DFT-HSE06 gives the (001) surface of YCrO3 (Pnma) (ending in 2 O over O, from the bulk band edges) a CBM depth below vacuum of 1.65 eV.
DFT-HSE06 predicts that the (110) surface of BeMgO2 (Pna21, No. 33) (terminated by O over Be, O and Mg, from the bulk band edges) has a CBM depth below vacuum of 0.84 eV.
DFT-r2SCAN predicts that the (110) surface of titanite-type CaGe2O5 (C2/c, No. 15) (terminated by O over CaGeO, from the bulk band edges) has a CBM depth below vacuum of 4.32 eV.
DFT-HSE06 gives the (100) surface of CuF4Ni (P21/c, No. 14) (terminated by F over Ni, from the bulk band edges) a CBM depth below vacuum of 4.39 eV.
DFT-r2SCAN gives the (11-20) surface of beta-CN2Sr (R-3m, No. 166) (terminated by CN2Sr over CN2Sr, from the bulk band edges) a CBM depth below vacuum of 0.85 eV.
DFT-r2SCAN predicts that the (011) surface of BaBi2O6 (Fddd, No. 70) (terminated by O over O and Bi, from the bulk band edges) has a CBM depth below vacuum of 5.72 eV.
DFT-HSE06 predicts that the (100) surface of Sr2GaAsSe5 (Cmc21) (ending in Sr2GaAsSe5 over Sr2GaAsSe5, from the bulk band edges) has a CBM depth below vacuum of 3.21 eV.
DFT-HSE06 gives the (10-11) surface of F6MgPd (R-3, No. 148) (terminated by half a layer of Mg over F, from the bulk band edges) a CBM depth below vacuum of 7.26 eV.
DFT-HSE06 predicts that the (100) surface of Ca2PtO4 (Pbam) (ending in O over O and Ca, from the bulk band edges) has a CBM depth below vacuum of 3.01 eV.
DFT-r2SCAN predicts that the (112) surface of MgCrO4 (Cmcm) (ending in O over O, from the bulk band edges) has a CBM depth below vacuum of 5.73 eV.
DFT-HSE06 predicts that the (100) surface of CrF5Rb2 (Pnma, No. 62) (terminated by Rb (out of RbCr) over 2 F, F, Cr (out of RbCr), Rb2F4 and RbCr, from the bulk band edges) has a CBM depth below vacuum of 1.21 eV.
DFT-r2SCAN gives the (110) surface of Heusler CrFe2Si (terminated by CrFe2Si over CrFe2Si, from the bulk band edges) a CBM depth below vacuum of 4.54 eV.